Calculated properties

With PBEsol, we obtain for NiFeGe$_2$ [Pmc2$_1$] ((001) plane strained biaxially by -1.5%) a net spin moment of 0.30 μB per atom.

Calculations on BaPbRu2O6 [Imm2] with PBE yield a net spin moment of 0.38 μB per atom.

Calculations on Li4FeNi3O8 [R-3m] with r2SCAN yield a net spin moment of 0.50 μB per atom.

With PBE, we obtain for Ga$_3$Mn$_2$Ca [Cmcm] a net spin moment of 0.00 μB per atom.